Calculated properties

compound  method  shortest distance to an Ag atom at the transition state of the lowest-barrier hop [Å]  vertical distance above the clean surface's outermost atom at the saddle of the minimum-barrier hop [Å]  Bader charge at the transition state for the most favourable hop [e]  magnitude of the Hirshfeld atomic spin population N↑ − N↓ of the adatom at the easiest hop's saddle point [μ_B]
a single Ru adatom on Ag(111) under 3% of biaxial tension  r²SCAN+rVV10  2.62  1.89  0.14  2.81